Simulation summary

With HSE06 ΔSCF on r2SCAN+rVV10 geometries, we obtain for an O atom (in C5H10O2; bonded to C, and to Si of the surface) of reacted tBuCOOH (turned into C6H13O2 (with CH3 from the slab, on Si)) on (101) face of alpha-cristobalite SiO2 with 2.4 O-bound trimethylsilyl groups and 2.4 OH groups per square nanometre (surface concentration Γ = 0.61 nm⁻²) (remark: its lab check passed, but had no case like this; one of several forms of this termination; other products may be lower) a binding energy Eb of the oxygen 1s level with respect to the vacuum level of the surface without adsorbates (calibrated to one measured line) of 536.95 eV and a ΔBE(O 1s) vs. the substrate peak of -0.28 eV.